Simulation summary

compound  functional  remark  static dielectric constant
amorphous Si62Al21Ba11Y6 oxide  DFT (r2SCAN)  a learned potential made the glass  6.39